Ge4SSe2Te [Pm] by LDA+SOC (remark: doubtful) => me* 0.24 mₑ
AgAlSSe [Cc] by PBEsol+D3(BJ) => me* 0.17 mₑ
ZnCdTe2 [P3m1], +1.5% biaxial strain in the (0001) plane, other dimensions held by PBE+D3(BJ) => me* 0.07 mₑ
Al2GaInO6 [P-3m1] by SCAN => me* 0.30 mₑ
defect chalcopyrite ZnGa2S4 [I-4], +2% biaxial strain in the (001) plane, other dimensions held by r²SCAN => me* 0.24 mₑ
Cu2InAlO4 [P-3m1], +1.6% biaxial strain in the (0001) plane by GGA-PBEsol => me* 0.54 mₑ
PbCu2O2 [C2/c] by LDA => me* 0.35 mₑ
chalcopyrite ZnSiAs2 by mBJ (remark: doubtful) => me* 0.34 mₑ
Ag2CO3 [P21/m], +2.4% shear strain between [100] and [010] by GGA-PBE => me* 0.74 mₑ
PbSnO3 [Amm2], -2.4% biaxial strain in the (001) plane by GLLB-SC => me* 0.34 mₑ
TiMnCu2S4 [I-42m] by GGA-PBE (remark: not the ground state; doubtful) => me* 0.82 mₑ
SbSI [Pnma], +4.5% shear strain between [010] and [100] by r²SCAN+rVV10 (remark: doubtful: differences from other cells or methods may come from unequal k-meshes, smearings or other settings) => me* 0.33 mₑ
tetragonal GeS2 [I-42d] by LDA => me* 0.65 mₑ
Zn2CdMgO4 [Amm2], +0.8% uniaxial strain along [010] by GGA-PBEsol => me* 0.17 mₑ
InCu2ScO4 [C2/m] by LDA => me* 0.49 mₑ
Li2SbNbO6 [R-3] by GGA-PBEsol => me* 0.74 mₑ